First-principles data

crystal; symmetry; case; functional; remark; result
β-silicon nitride; -; arsenic at the silicon position (As(Si)), M_tot = 1 μ_B at q = -2, M_tot = 0 μ_B at q = -3; DFT-r2SCAN; "it has rearranged away from the named sites; one charge is never the lowest (negative U); such values missed their lab check"; "reorganisation energy λ for q = -2, starting at the q = -3 equilibrium geometry 1.16 eV; S (q = -2, from the q = -3 geometry) 29; effective harmonic phonon energy of the q = -2 potential energy curve in the -2/-3 configuration coordinate diagram 34 meV; reorganisation energy λ for q = -3, starting at the q = -2 equilibrium geometry 1.11 eV; S (q = -3, from the q = -2 geometry) 28; effective harmonic phonon energy of the q = -3 potential energy curve in the -2/-3 configuration coordinate diagram 34 meV"
4H-silicon carbide; -; carbon-site vacancy adjacent to magnesium at the silicon position (V(C)–Mg(Si)), C at the h site, Si at the k site, total moment 1 μB for q = -1 and 0 μB for q = -2, metastable geometry for q = -1; DFT-r2SCAN; such values missed their lab check; "reorganisation energy λ for q = -1, starting at the q = -2 equilibrium geometry 0.45 eV; S (q = -1, from the q = -2 geometry) 9.2; effective harmonic phonon energy of the q = -1 potential energy curve in the -1/-2 configuration coordinate diagram 42 meV; reorganisation energy λ for q = -2, starting at the q = -1 equilibrium geometry 0.37 eV; S (q = -2, from the q = -1 geometry) 7.5; effective harmonic phonon energy of the q = -2 potential energy curve in the -1/-2 configuration coordinate diagram 41 meV"
monoclinic HfO2; P21/c; Ba on Hf's site, net spin 1 μB at charge +1 and 0 μB at charge 0; HISS; such values missed their lab check; "reorganisation energy λ for q = +1, starting at the q = 0 equilibrium geometry 1.32 eV; S (q = +1, from the q = 0 geometry) 36; effective harmonic phonon energy of the q = +1 potential energy curve in the +1/0 configuration coordinate diagram 32 meV; reorganisation energy λ for q = 0, starting at the q = +1 equilibrium geometry 1.48 eV; S (q = 0, from the q = +1 geometry) 38; effective harmonic phonon energy of the q = 0 potential energy curve in the +1/0 configuration coordinate diagram 34 meV"
wurtzite GaN; P63mc; Pt on Ga's site, net spin 3 μB at charge 0 and 2 μB at charge -1; DFT-HSE06; such values missed their lab check; "reorganisation energy λ for q = 0, starting at the q = -1 equilibrium geometry 0.65 eV; S (q = 0, from the q = -1 geometry) 32; effective harmonic phonon energy of the q = 0 potential energy curve in the 0/-1 configuration coordinate diagram 17 meV; reorganisation energy λ for q = -1, starting at the q = 0 equilibrium geometry 0.53 eV; S (q = -1, from the q = 0 geometry) 24; effective harmonic phonon energy of the q = -1 potential energy curve in the 0/-1 configuration coordinate diagram 17 meV"
diamond cubic Si; Fd-3m; B on Si's site next to a vacancy of Si, net spin 0 μB at charge +1 and 1 μB at charge 0; DD-r2SCAN; such values missed their lab check; "reorganisation energy λ for q = +1, starting at the q = 0 equilibrium geometry 0.16 eV; S (q = +1, from the q = 0 geometry) 12; effective harmonic phonon energy of the q = +1 potential energy curve in the +1/0 configuration coordinate diagram 13 meV; reorganisation energy λ for q = 0, starting at the q = +1 equilibrium geometry 0.14 eV; S (q = 0, from the q = +1 geometry) 11; effective harmonic phonon energy of the q = 0 potential energy curve in the +1/0 configuration coordinate diagram 12 meV"
IGZO (InGaZnO₄); #10; nitrogen at the oxygen position (N(O)), cation-ordered model, O sublattice site surrounded by 2 Ga + 2 Zn at 2.03 Å on average, spin moment 2 μB at charge +1 and 1 μB at charge 0, higher-energy local minimum at charge +1; DFT-HSE06; "one charge is never the lowest (negative U); from an extrapolated curve; such values missed their lab check"; "reorganisation energy λ for q = +1, starting at the q = 0 equilibrium geometry 0.66 eV; S (q = +1, from the q = 0 geometry) 19"
zinc oxide (ZnO); -; oxygen-site vacancy (V(O)), M_tot = 1 μ_B at q = +1, M_tot = 0 μ_B at q = 0; DFT-HSE06; "one charge is never the lowest (negative U); such values missed their lab check"; "reorganisation energy λ for q = +1, starting at the q = 0 equilibrium geometry 1.08 eV; S (q = +1, from the q = 0 geometry) 64; effective harmonic phonon energy of the q = +1 potential energy curve in the +1/0 configuration coordinate diagram 14 meV; reorganisation energy λ for q = 0, starting at the q = +1 equilibrium geometry 1.10 eV; S (q = 0, from the q = +1 geometry) 48; effective harmonic phonon energy of the q = 0 potential energy curve in the +1/0 configuration coordinate diagram 20 meV"
alpha-quartz silica; -; copper at the silicon position (Cu(Si)), M_tot = 2 μ_B at q = -1, M_tot = 1 μ_B at q = -2; HISS; such values missed their lab check; "reorganisation energy λ for q = -1, starting at the q = -2 equilibrium geometry 1.12 eV; S (q = -1, from the q = -2 geometry) 26; effective harmonic phonon energy of the q = -1 potential energy curve in the -1/-2 configuration coordinate diagram 34 meV; reorganisation energy λ for q = -2, starting at the q = -1 equilibrium geometry 1.15 eV; S (q = -2, from the q = -1 geometry) 28; effective harmonic phonon energy of the q = -2 potential energy curve in the -1/-2 configuration coordinate diagram 33 meV"
alpha-alumina; -; aluminum-site vacancy (V(Al)), total spin moment of 2 μB in the +1 charge state and 3 μB in the 0 charge state, with a metastable structure in the 0 charge state; DFT-HSE06; "a lower electronic state was found; such values missed their lab check"; "reorganisation energy λ for q = +1, starting at the q = 0 equilibrium geometry 1.26 eV; reorganisation energy λ for q = 0, starting at the q = +1 equilibrium geometry 4.71 eV"
zinc-blende SiGe; F-43m; Hg on Si's site, an ordered alloy, net spin 3 μB at charge +1 and 2 μB at charge 0; HISS; "the spin is unsure; such values missed their lab check"; "reorganisation energy λ for q = +1, starting at the q = 0 equilibrium geometry 0.13 eV; S (q = +1, from the q = 0 geometry) 8.7; effective harmonic phonon energy of the q = +1 potential energy curve in the +1/0 configuration coordinate diagram 15 meV; reorganisation energy λ for q = 0, starting at the q = +1 equilibrium geometry 0.15 eV; S (q = 0, from the q = +1 geometry) 8.6; effective harmonic phonon energy of the q = 0 potential energy curve in the +1/0 configuration coordinate diagram 17 meV"
monoclinic gallium oxide; -; tungsten at the gallium position (W(Ga)), 6-coordinate Ga site, mean Ga–O bond length 2.00 Å, spin-only moments 2 μB (charge +1) and 3 μB (charge 0); HISS; such values missed their lab check; "reorganisation energy λ for q = +1, starting at the q = 0 equilibrium geometry 1.07 eV; S (q = +1, from the q = 0 geometry) 18; effective harmonic phonon energy of the q = +1 potential energy curve in the +1/0 configuration coordinate diagram 55 meV; reorganisation energy λ for q = 0, starting at the q = +1 equilibrium geometry 1.06 eV; S (q = 0, from the q = +1 geometry) 18; effective harmonic phonon energy of the q = 0 potential energy curve in the +1/0 configuration coordinate diagram 52 meV"
HfZrO4; Pc; W on Hf's site, net spin 0 μB at charge +2 and 1 μB at charge +1; DFT-r2SCAN; such values missed their lab check; "reorganisation energy λ for q = +2, starting at the q = +1 equilibrium geometry 0.87 eV; S (q = +2, from the q = +1 geometry) 18; effective harmonic phonon energy of the q = +2 potential energy curve in the +2/+1 configuration coordinate diagram 41 meV; reorganisation energy λ for q = +1, starting at the q = +2 equilibrium geometry 0.86 eV; S (q = +1, from the q = +2 geometry) 18; effective harmonic phonon energy of the q = +1 potential energy curve in the +2/+1 configuration coordinate diagram 40 meV"
ordered Ge₀.₂₅Si₀.₇₅; #115; calcium at the silicon position (Ca(Si)), ordered alloy, 2g site coordinated by 2 Si and 2 Ge, mean distance 2.38 Å; DFT-HSE06; "may be too deep; unreliable, as a larger cell changes the relaxation energy greatly; this method missed its lab check on levels"; "relaxation energy E_rel (electron capture, initial charge 0) 0.10 eV; mean phonon energy ħω for electron capture at q = 0 29 meV"